Computed values

According to HSE06, Pd on the Al site in 3C-AlN (on 1 of 27 sublattice sites) has a computed gap between filled and empty levels of 1.624 eV, a net spin moment of the cell of 3 μB and a largest spin moment on one atom of 1.161 μB.

According to r²SCANh, a neutral vacant In site (site 3 of 5) in In5Ga2P3As4 (Cm, #8) (calculated in a cell of 42 atoms) has a computed gap between filled and empty levels of 0.000 eV, a net spin moment of the cell of 1 μB and a largest spin moment on one atom of 0.167 μB.

According to r²SCANh, Li on the Cu site in CuSiO3 (Pmma, #51) (on 1 of 8 sublattice sites) (remark: not the ground state) has a computed gap between filled and empty levels of 0.300 eV, a net spin moment of the cell of 6 μB and a largest spin moment on one atom of 0.725 μB.

At the r2SCAN level, Co on the In site in hexagonal InN (on 1 of 18 sublattice sites) shows a computed gap between filled and empty levels of 0.000 eV.

At the BEEF-vdW level, a neutral Zr-on-Br antisite in Zr2Br3Cl3 (P-62m, #189) (calculated in a cell of 24 atoms) shows a computed gap between filled and empty levels of 0.000 eV.

At the HSE06 level, Bi substituting for Sr in BaSr2Sc2O6 (I4/mmm) (1 in 6) shows a computed gap between filled and empty levels of 0.000 eV.

According to M08-HX, VOF2 (Pnn2, #34) has a computed gap between filled and empty levels of 8.299 eV and a largest spin moment on one atom of 1.070 μB.

At the PBEsol level, the indium gallium arsenide In4GaAs5 (I-4, #82) shows a computed gap between filled and empty levels of 0.000 eV.

According to vdW-DF-cx, TaTe3 (P21/m) has a computed gap between filled and empty levels of 0.000 eV.

At the r²SCAN+D3(BJ) level, a neutral Cu interstitial in ZrCl2I2 (P2/c, #13) (calculated in a cell of 30 atoms) shows a computed gap between filled and empty levels of 0.000 eV.

According to LC-ωPBE, the francium potassium chromium oxide FrK2CrO4 (I-42m, #121) has a computed gap between filled and empty levels of 7.897 eV and a largest spin moment on one atom of 0.814 μB.

According to r²SCAN+D3(BJ)-ATM, Sn on the P site (site 3 of 3) in In7NP6 (Cm, #8) (on 1 of 12 sublattice sites) has a computed gap between filled and empty levels of 0.000 eV.

At the SCAN+rVV10 level, a neutral As-on-In antisite (site 3 of 5) in indium aluminum arsenide In7AlAs8 (Pmm2, #25) (calculated in a cell of 32 atoms) shows a computed gap between filled and empty levels of 0.000 eV.

At the EV93 level, chalcopyrite CuInSe2 shows a computed gap between filled and empty levels of 0.142 eV.

At the PBE0 level, N on the O site (3-fold site) in CaH2PbO2Br2 (Cm, #8) (on 1 of 8 sublattice sites) shows a computed gap between filled and empty levels of 2.837 eV and a net spin moment of the cell of 1 μB.

At the HSE06 level, Si on the In site (next to 3 As and 1 Sb) in In8As7Sb (P-4m2, #115) (on 1 of 16 sublattice sites) shows a computed gap between filled and empty levels of 0.000 eV.

According to r2SCAN, Sb substituting for In (next to 2 P and 2 Te) in AgIn3P2Te2 (P-4m2) (1 in 12) has a computed gap between filled and empty levels of 0.026 eV.

According to LDA, a 2D sheet of zinc indium selenide ZnIn2Se4 has a computed gap between filled and empty levels of 0.000 eV.

At the PBEsol level, Ru on the Ca site in scheelite CaWO4 (25% Ru substitution) shows a computed gap between filled and empty levels of 0.177 eV.

According to CAM-B3LYP, Te on the Br site (4-fold site) in cesium lithium bromide Cs2Li3Br5 (C2/m, #12) (on 1 of 15 sublattice sites) has a computed gap between filled and empty levels of 4.553 eV, a net spin moment of the cell of 1 μB and a largest spin moment on one atom of 0.553 μB.

According to rVV10, Cl on the As site in cubic GaAs (on 1 of 27 sublattice sites) has a computed gap between filled and empty levels of 0.000 eV.

According to HSE06+D3(BJ), Sb on the Se site (site 3 of 5) in titanium tin selenide TiSn4Se10 (P-3m1, #164) (10% Sb substitution) has a computed gap between filled and empty levels of 0.000 eV.

According to PBEsol, Co substituting for Cu in SrCuBi (P63/mmc) (1 in 8) (remark: doubtful: the cell isn't fully relaxed) has a computed gap between filled and empty levels of 0.000 eV.

At the SCAN0 level, Si substituting for P in CuP2O4H4 (P21/c) (25% Si) shows a computed gap between filled and empty levels of 2.283 eV, a net spin moment of the cell of 1 μB and a largest spin moment on one atom of 0.814 μB.

At the HSE06+D3(BJ) level, Nb on the Hf site (next to 4 Se and 2 Te) in Hf3ZrSe5Te3 (P1, #1) (on 1 of 6 sublattice sites) (remark: doubtful: the moment doesn't fit the electron count, so bands are partly filled on this k-mesh) shows a computed gap between filled and empty levels of 0.000 eV, a net spin moment of the cell of 1.5 μB and a largest spin moment on one atom of 0.884 μB.

At the DD-RSH-CAM level, Co on the B site in c-BN (6.25% Co substitution) shows a computed gap between filled and empty levels of 0.000 eV, a net spin moment of the cell of 2 μB and a largest spin moment on one atom of 2.358 μB.

According to BEEF-vdW, V2CrS4Se2 (P3m1, #156) (remark: doubtful: the moment doesn't fit the electron count, so bands are partly filled on this k-mesh) has a computed gap between filled and empty levels of 0.000 eV.

According to mBEEF, a neutral vacant Si site (site 5 of 7) in tin silicide Sn5Si7 (Pmm2, #25) (calculated in a cell of 24 atoms) has a computed gap between filled and empty levels of 0.000 eV.

At the optPBE-vdW level, substitutional Zn (site 2 of 2) in 4H-Ge (on 1 of 32 sublattice sites) shows a computed gap between filled and empty levels of 0.000 eV.

At the LDA level, the tin silicide Sn7Si5 (Pm, #6) shows a computed gap between filled and empty levels of 0.017 eV.

According to HSE06, a neutral vacant Pd site (next to 4 La and 8 Pd) in La-Pd-In compound LaPd6In (P4/mmm, #123) (calculated in a cell of 32 atoms) has a computed gap between filled and empty levels of 0.000 eV.

According to optB88-vdW, Re substituting for Mg in MgSiO3 post-perovskite (Cmcm) (25% Re) has a computed gap between filled and empty levels of 0.684 eV.